According to v2-sregTM, GaAl2B2N5 (space group R3m, no. 160) has a harmonic average of the effective mass of holes over crystal directions of 0.778 m_0. At the vdW-DF level, Na2SnGeCl6 (space group R3) shows a harmonic average of the effective mass of holes over crystal directions of 0.919 m_0 and an energy relative to the composition-weighted average of NaGeCl3 and NaSnCl3 in their R3c forms of 4.365 meV atom⁻¹. According to DFT-r2SCAN, GaAl2BAs4 (space group Amm2, no. 38) has a harmonic average of the effective mass of holes over crystal directions of 0.202 m_0. At the DFT-r2SCAN level, ordered Cd0.6Zn0.2Hg0.2Se0.6Te0.4 (space group Cm, no. 8) shows a harmonic average of the effective mass of holes over crystal directions of 0.424 m_0, a maximum zone-centre vibrational frequency of the computational cell of 199.4 cm^-1 and an energy relative to the composition-weighted average of Cd3Zn2Se3Te2 and Cd3Hg2Se3Te2 in their Cm forms of -1.006 meV atom⁻¹. According to DFT-PBEsol, Na2GeCl4 (space group Cmmm) (remark: doubtful) has a harmonic average of the effective mass of holes over crystal directions of 2.283 m_0. According to HLE16, Lu2AsPO8 (space group I-4m2, no. 119) has a harmonic average of the effective mass of holes over crystal directions of 4.736 m_0. According to HLE17, Sr3GeN3 (space group R-3, no. 148) has a harmonic average of the effective mass of holes over crystal directions of 1.028 m_0. At the DFT-PBEsol level, Ga4BNP4 (space group Cm, no. 8) shows a harmonic average of the effective mass of holes over crystal directions of 0.235 m_0. At the r²SCAN+D4 level, Cd5HgSe3Te3 (space group P3m1, no. 156) shows a harmonic average of the effective mass of holes over crystal directions of 0.174 m_0. According to DFT (LDA), B4NP3 (space group P3m1) has a harmonic average of the effective mass of holes over crystal directions of 0.357 m_0. At the DFT-r2SCAN level, ordered In0.4Ga0.6As0.8P0.2 (space group Cm, no. 8) shows a harmonic average of the effective mass of holes over crystal directions of 0.104 m_0, a maximum zone-centre vibrational frequency of the computational cell of 347.1 cm^-1 and an energy relative to the composition-weighted average of Ga5As4P and In5As4P in their Imm2 forms of 19.30 meV atom⁻¹. At the MS0 level, PbZn3Se2Te2 (space group Cm, no. 8) shows a harmonic average of the effective mass of holes over crystal directions of 0.489 m_0.